First-principles data

Crystal & Symmetry & System & Method & Remark & Result \\
\hline
Mg2CoCuO6 & R3 & - & LDA & - & density of states within about 0.2 eV of the Fermi energy 0.822 states/eV per atom; spin polarisation near the Fermi level -11.89 %; maximum spin magnetic moment on a single atom 0.801 μB \\
Y2ZrIr3 & P4/mmm & +1% biaxial strain in the (001) plane & PBEsol & doubtful & density of states within about 0.2 eV of the Fermi energy 0.557 states/eV per atom; strain energy 2.634 meV per atom \\
ordered Mg0.25Zn0.75Co & P4/mmm, tetragonal & - & HSE06 & - & density of states within about 0.2 eV of the Fermi energy 0.246 states/eV per atom; spin polarisation near the Fermi level 18.48 %; maximum spin magnetic moment on a single atom 1.930 μB \\
Sc4Ag2MgAl & R-3m & - & PBEsol & - & density of states within about 0.2 eV of the Fermi energy 1.065 states/eV per atom \\
Ba2CaTaO6 & C2/m & - & MS1 & - & density of states within about 0.2 eV of the Fermi energy 0.936 states/eV per atom \\
Al2CuPt & Cmme, orthorhombic & - & HSE06 & - & density of states within about 0.2 eV of the Fermi energy 0.177 states/eV per atom \\
PdBaSiGe2 & I4mm, tetragonal & +2.25% (001) biaxial strain, out-of-plane dimension fixed & PBEsol & - & density of states within about 0.2 eV of the Fermi energy 0.394 states/eV per atom; strain energy 11.53 meV per atom; average in-plane stress (tensile positive) 3.900 GPa \\
ZnRh2Np2 & P4/mbm, tetragonal & - & HSE06 & - & density of states within about 0.2 eV of the Fermi energy 0.558 states/eV per atom; spin polarisation near the Fermi level 7.15 %; maximum spin magnetic moment on a single atom 3.467 μB \\
Al5Pt2Ir3 & P4/mmm, tetragonal & under biaxial strain of +1% in the (001) plane & r2SCAN & - & density of states within about 0.2 eV of the Fermi energy 0.247 states/eV per atom; average in-plane stress (tensile positive) 1.741 GPa \\
Al2AgCo & Fm-3m, cubic & at 5 gigapascals & LDA & - & density of states within about 0.2 eV of the Fermi energy 0.556 states/eV per atom; Fermi velocity averaged over the Fermi surface 5.368 10⁵ m/s \\
AlIr7 & I4/mmm, tetragonal & - & HSE06 & - & density of states within about 0.2 eV of the Fermi energy 0.527 states/eV per atom \\
nickel trialuminide & Pmmm, orthorhombic & under biaxial strain of -1.6% in the (010) plane & r2SCAN & - & density of states within about 0.2 eV of the Fermi energy 0.392 states/eV per atom; Fermi velocity averaged over the Fermi surface 7.436 10⁵ m/s; strain energy 4.997 meV per atom; average in-plane stress (tensile positive) -3.714 GPa \\
Co3FeSc2 & R-3m, rhombohedral & - & PBEsol+SOC & - & density of states within about 0.2 eV of the Fermi energy 1.177 states/eV per atom; maximum spin magnetic moment on a single atom 1.843 μB; largest magnitude of the atomic orbital moment μ_L 0.041 μB \\
SnPdCuAu & Ama2, orthorhombic & - & r²SCAN+rVV10 & - & density of states within about 0.2 eV of the Fermi energy 0.359 states/eV per atom \\
AuPd3Mg4 & R-3m, rhombohedral & - & LAK & - & density of states within about 0.2 eV of the Fermi energy 0.319 states/eV per atom \\
HfZr3Pb2As2 & P3m1 & on the lattice of HfZr3Sb2As2 & PBEsol & - & density of states within about 0.2 eV of the Fermi energy 0.753 states/eV per atom; G_VRH 35.90 GPa; aggregate Young's modulus Y (VRH) 98.09 GPa; elastic stiffness coefficient c11 131.9 GPa; elastic stiffness coefficient c12 110.0 GPa; elastic stiffness coefficient c13 115.6 GPa \\
Al4Ru5Hf & P4/mmm, tetragonal & at 5 gigapascals & PBEsol & - & density of states within about 0.2 eV of the Fermi energy 0.762 states/eV per atom \\
Hf2Mo2C3 & R-3m & - & HSE06 & - & density of states within about 0.2 eV of the Fermi energy 0.432 states/eV per atom \\
Li3Co2Hf3 & P-62m, hexagonal & constrained to the Hf3Co2Cu3 lattice & AM05 & - & density of states within about 0.2 eV of the Fermi energy 0.732 states/eV per atom \\
Co2V & Fd-3m, cubic & - & PBEsol & - & density of states within about 0.2 eV of the Fermi energy 1.944 states/eV per atom; G_VRH 129.5 GPa; aggregate Young's modulus Y (VRH) 333.6 GPa; elastic stiffness coefficient c11 399.3 GPa; elastic stiffness coefficient c12 193.5 GPa; elastic stiffness coefficient c44 151.1 GPa \\
ordered Cd0.5Zn0.5CuO2 & Pmmm, orthorhombic & - & rev-vdW-DF2 & - & density of states within about 0.2 eV of the Fermi energy 0.385 states/eV per atom \\
MAX-phase GaTi2N & - & uniaxially strained by +1.6% along [1-100] & r²SCAN+SOC & - & density of states within about 0.2 eV of the Fermi energy 0.412 states/eV per atom \\
Fe2TaP2 & P-3m1, trigonal & - & optPBE-vdW & - & density of states within about 0.2 eV of the Fermi energy 1.021 states/eV per atom \\
InAuCoSb & P2/m, monoclinic & - & MN12-SX & - & density of states within about 0.2 eV of the Fermi energy 0.249 states/eV per atom \\
Cu2Pt2Co & P-3m1, trigonal & - & AM05 & - & density of states within about 0.2 eV of the Fermi energy 0.803 states/eV per atom; spin polarisation near the Fermi level -54.05 %; maximum spin magnetic moment on a single atom 1.810 μB \\
ZnCu2Si2 & C2/m, monoclinic & under biaxial strain of -2% in the (001) plane & r2SCAN & - & density of states within about 0.2 eV of the Fermi energy 0.262 states/eV per atom; average in-plane stress (tensile positive) -2.001 GPa \\
manganese monosilicide & Pm-3m, cubic & - & LDA & - & density of states within about 0.2 eV of the Fermi energy 0.923 states/eV per atom; Fermi velocity averaged over the Fermi surface 4.127 10⁵ m/s; G_VRH 119.3 GPa; aggregate Young's modulus Y (VRH) 310.4 GPa; elastic stiffness coefficient c11 391.6 GPa; elastic stiffness coefficient c12 194.7 GPa \\
Pt4W & I4/m, tetragonal & - & LDA & - & density of states within about 0.2 eV of the Fermi energy 0.856 states/eV per atom \\
SnTi2Se6 & P-31m, trigonal & - & LDA+SOC & - & density of states within about 0.2 eV of the Fermi energy 0.389 states/eV per atom \\
AlZr3Se & Cmcm, orthorhombic & - & OFR2 & - & density of states within about 0.2 eV of the Fermi energy 0.637 states/eV per atom \\
Ta2W3Co4 & P-3m1 & - & HSE06 & - & density of states within about 0.2 eV of the Fermi energy 0.364 states/eV per atom; spin polarisation near the Fermi level 17.75 %; maximum spin magnetic moment on a single atom 1.995 μB \\
nickel ditelluride & P63/mmc, hexagonal & - & HSE12s & - & density of states within about 0.2 eV of the Fermi energy 0.414 states/eV per atom \\